First-principles data

Compound & System & Functional & Average hafnium bond length within a domain [Å] & Average length of the bonds formed by Hf at the domain boundary [Å] & Mean bond length of Hf at the moving wall's transition state [Å] \\
\hline
180° DW on (010) in o-HfO$_{2}$ (Pca21) & ε$_{biaxial}$ = +2% in the plane perpendicular to the polar axis, tetragonal pattern preserved, polar layers in register & r²SCAN+rVV10 & 2.163 & 2.141 & 2.207 \\